According to r²SCAN+rVV10, Y8GeAs3Te4 in R-3m has a formation energy of -1.70 eV/atom. At the r2SCAN level, TiVMoRh in P4mm, tetragonal shows a formation energy of -0.42 eV/atom.